Calculations on Nb2Ru3Ga (P4/mmm, no. 123) with r²SCAN yield a Ga 4p electron count per atom (filled states) of 2.1 and a Ga 4p-band center vs. EF (occupied states) of -4.28 eV.